Task: estimate the WC result for tetragonal intermetallic NbAl$_4$ [I4/m].
Answer: density of states within about 0.2 eV of the Fermi energy 0.546 states/eV per atom

Q: What does TPSS give for tetragonal intermetallic MgSc$_3$Ni$_2$ [P4/mmm]?
A: The density of states within about 0.2 eV of the Fermi energy is 0.785 states/eV per atom.

Task: estimate the LDA result for hexagonal C1 S2 [P6$_3$/mmc].
Answer: density of states within about 0.2 eV of the Fermi energy 0.563 states/eV per atom and relative energy E$_{rel}$ (reference: Pa$\bar{3}$ structure) 1122 meV atom⁻¹

Task: estimate the HSE06 result for rhombohedral intermetallic Ba$_2$PtNi$_3$ [R$\bar{3}$m] (+1% uniaxial strain along [0001]).
Answer: density of states within about 0.2 eV of the Fermi energy 0.123 states/eV per atom, strain energy 0.488 meV atom⁻¹ and longitudinal stress in uniaxial tension (+) or compression (−) 0.818 GPa

Q: What does WC give for tetragonal zirconium niobium nitride Zr$_4$NbN$_4$ [I4/m]?
A: The density of states within about 0.2 eV of the Fermi energy is 0.354 states/eV per atom.

Task: estimate the PBEsol result for cubic intermetallic TaRuPd$_4$ [F$\bar{4}$3m] (on the lattice of TaRuNi4).
Answer: density of states within about 0.2 eV of the Fermi energy 0.765 states/eV per atom, Hill-averaged shear modulus G$_H$ 238.4 GPa, Hill-averaged Young's modulus 641.4 GPa, elastic stiffness constant C$_{11}$ 968.5 GPa, elastic stiffness constant C$_{12}$ 551.5 GPa and elastic stiffness constant C$_{44}$ 260.7 GPa

Q: What does r2SCAN+SOC give for TaCoNi2 [P4/mmm]?
A: The density of states within about 0.2 eV of the Fermi energy is 0.214 states/eV per atom.

Task: estimate the BLYP result for Ni3Sn [Pm-3m] (on the lattice of Ni3Fe).
Answer: density of states within about 0.2 eV of the Fermi energy 0.528 states/eV per atom, average band velocity magnitude at E$_F$ 1.916 10⁵ m/s and highest spin magnetic moment among all atomic sites 0.000 μ_B

Task: estimate the PBEsol result for monoclinic intermetallic AgPd$_5$ [C2/m].
Answer: density of states within about 0.2 eV of the Fermi energy 1.658 states/eV per atom

Task: estimate the PBEsol result for tetragonal intermetallic V$_5$Mo$_3$ [P4/mmm] (-1.2% uniaxial strain along [001]).
Answer: density of states within about 0.2 eV of the Fermi energy 0.991 states/eV per atom, strain energy 1.679 meV atom⁻¹ and longitudinal stress in uniaxial tension (+) or compression (−) -3.496 GPa

Task: estimate the HISS result for tetragonal intermetallic UNi$_5$Al$_2$ [I4/mmm].
Answer: density of states within about 0.2 eV of the Fermi energy 0.228 states/eV per atom, spin polarisation of the electronic states near the Fermi level 0.07 % and highest spin magnetic moment among all atomic sites 1.812 μ_B

Q: What does r2SCAN+SOC give for tetragonal intermetallic ScTiNi$_2$ [P4/mmm]?
A: The density of states within about 0.2 eV of the Fermi energy is 0.899 states/eV per atom.

Task: estimate the PBEsol+SOC result for trigonal magnesium indium sulfide MgIn$_2$S$_3$ [P$\bar{3}$m1] (on the lattice of MgY2S3).
Answer: density of states within about 0.2 eV of the Fermi energy 0.367 states/eV per atom

Task: estimate the r2SCAN result for cubic intermetallic ZrCo$_5$ [F$\bar{4}$3m].
Answer: density of states within about 0.2 eV of the Fermi energy 1.108 states/eV per atom, spin polarisation of the electronic states near the Fermi level -62.32 %, Hill-averaged shear modulus G$_H$ 59.49 GPa, Hill-averaged Young's modulus 160.5 GPa, elastic stiffness constant C$_{11}$ 217.8 GPa and elastic stiffness constant C$_{12}$ 156.1 GPa

Q: What does LAK give for Hf4ScGaN2 [P-6m2] (+2% uniaxial strain along [1-100])?
A: The density of states within about 0.2 eV of the Fermi energy is 0.442 states/eV per atom.

Task: estimate the LDA result for orthorhombic intermetallic Sc$_2$TaCo [Imm2] (+2% biaxial strain in the (010) plane).
Answer: density of states within about 0.2 eV of the Fermi energy 1.045 states/eV per atom and average band velocity magnitude at E$_F$ 2.364 10⁵ m/s

Q: What does PBEsol give for fcc Ga?
A: The density of states within about 0.2 eV of the Fermi energy is 0.397 states/eV per atom, the average band velocity magnitude at E$_F$ is 15.86 10⁵ m/s and the relative energy E$_{rel}$ (reference: Pa$\bar{3}$ structure) is -26.27 meV atom⁻¹.

Task: estimate the HSE06 result for ErCoC [P42/mmc] (+1.6% uniaxial strain along [100], other dimensions held).
Answer: density of states within about 0.2 eV of the Fermi energy 0.205 states/eV per atom, spin polarisation of the electronic states near the Fermi level 28.06 % and highest spin magnetic moment among all atomic sites 2.973 μ_B

Task: estimate the HSE06 result for monoclinic iron telluride FeTe$_3$ [P2$_1$/m] (on the lattice of TiTe3).
Answer: density of states within about 0.2 eV of the Fermi energy 0.321 states/eV per atom

Q: What does HSE03 give for monoclinic niobium molybdenum chromium carbide NbMoCr$_2$C$_2$ [Pm]?
A: The density of states within about 0.2 eV of the Fermi energy is 0.594 states/eV per atom.

Task: estimate the LAK result for tetragonal intermetallic Fe$_3$Co$_4$Sn [P4/mmm].
Answer: density of states within about 0.2 eV of the Fermi energy 0.177 states/eV per atom, spin polarisation of the electronic states near the Fermi level 70.70 % and highest spin magnetic moment among all atomic sites 3.232 μ_B

Q: What does WC give for Cr3Ir [Pm-3n] (remark: doubtful: the average over energy may be far from the value at the Fermi level itself, and can even change the other way)?
A: The density of states within about 0.2 eV of the Fermi energy is 1.478 states/eV per atom.

Task: estimate the r2SCAN result for Au5Sn [R32].
Answer: density of states within about 0.2 eV of the Fermi energy 0.267 states/eV per atom

Task: estimate the HSEsol result for trigonal intermetallic Y$_3$Zn$_2$Ga [P$\bar{3}$m1] (+2.4% biaxial strain in the (0001) plane).
Answer: density of states within about 0.2 eV of the Fermi energy 0.621 states/eV per atom, strain energy 13.05 meV atom⁻¹ and average in-plane stress (tensile positive) 3.667 GPa